First-principles data

Calculations on the (110) facet of HP3-S<sub>2</sub>Si (film thickness 8.0 Å) with HSE06@PBE yield an ionization energy of 7.5 eV.

Calculations on a free-standing 2D crystal of InS with HSE06@PBE yield an ionization energy of 6.9 eV.

With DFT-LDA, we obtain for a sheet of Hf2ZrTiS8 (space group P2/m) (3 layers) an ionization energy of 6.4 eV.

With optB88-vdW, we obtain for a free-standing 2D crystal of SSeW (space group P-3m1) (5 layers thick) (remark: doubtful) an ionization energy of 4.6 eV.

Calculations on the (11-20) surface of TlAlSSe (space group R3m) (7.3 Å film) with DFT (PBEsol) yield an ionization energy of 5.5 eV.

With DFT (PBEsol), we obtain for the (100) facet of GeSi<sub>3</sub> (space group Fmm2) (11.7 Å thick hydrogen-passivated film) an ionization energy of 4.5 eV.

With rev-vdW-DF2, we obtain for a free-standing 2D crystal of CdI2-type NiO<sub>2</sub> (1L nanosheet) an ionization energy of 8.4 eV.

Calculations on the (110) facet of cubic InN (film thickness 7.1 Å) with revTPSS yield an ionization energy of 5.2 eV.

With r²SCAN+D3(BJ), we obtain for the (10-10) facet of 4H-Ge (10.4 Å thick hydrogen-passivated film) an ionization energy of 4.5 eV.

With DFT-LDA, we obtain for the (110) facet of InN<sub>3</sub>Sc<sub>2</sub> (space group I4/mmm) (film thickness 9.1 Å) an ionization energy of 4.4 eV.

Calculations on the (11-20) facet of As<sub>2</sub>B<sub>3</sub>Sb (space group P3m1) (film thickness 7.0 Å) with PW91 yield an ionization energy of 5.1 eV.

With HSE06@PBE, we obtain for the (010) facet of Ge<sub>2</sub>SSnTe<sub>2</sub> (space group Cm) (film thickness 8.4 Å) an ionization energy of 5.0 eV.

With HSE06 hybrid DFT, we obtain for the (11-20) facet of AlN<sub>2</sub>Sc (space group P-6m2) (film thickness 3.5 Å) an ionization energy of 4.3 eV.

Calculations on the (001) facet of GeO<sub>4</sub>Sn (space group P2<sub>1</sub>/c) (film thickness 7.6 Å) with DFT-LDA yield an ionization energy of 7.4 eV.

With revPBE, we obtain for the (110) surface of CdBiS2Br (space group C2/m) (7.8 Å film) an ionization energy of 6.1 eV.

With DFT-LDA, we obtain for the (10-10) facet of CaMgS<sub>2</sub> (space group R-3m) (film thickness 6.7 Å) an ionization energy of 5.0 eV.

Calculations on a free-standing 2D crystal of BiSbSe<sub>3</sub> (space group R3m) (1L nanosheet) with PBE+D3(BJ) (remark: doubtful) yield an ionization energy of 5.6 eV.

Calculations on the (10-10) facet of wurtzite MgTe (film thickness 7.9 Å) with HSE06@PBE yield an ionization energy of 6.3 eV.

Calculations on the (010) facet of MgSeTe<sub>2</sub>Zn<sub>2</sub> (space group Imm2) (film thickness 4.3 Å) with HSE06@PBE yield an ionization energy of 5.9 eV.

Calculations on the (010) facet of Ga<sub>4</sub>InPSb<sub>4</sub> (space group Cm) (film thickness 8.6 Å) with PBEsol+D3(BJ) yield an ionization energy of 4.6 eV.

With PBE+D3(BJ), we obtain for a free-standing 2D crystal of HfSSe (space group P3m1) (2 layers thick) an ionization energy of 5.7 eV.

With PBE+D3, we obtain for the (11-20) facet of AlAsPTl (space group P3m1) (film thickness 6.2 Å) an ionization energy of 5.3 eV.

With HSE06@PBE, we obtain for the (110) facet of tetragonal AgInS<sub>2</sub> (film thickness 4.1 Å) an ionization energy of 6.8 eV.

With DFT (PBE), we obtain for the (11-20) facet of Ge<sub>5</sub>Si (space group P3m1) (6.1 Å thick hydrogen-passivated film) an ionization energy of 4.7 eV.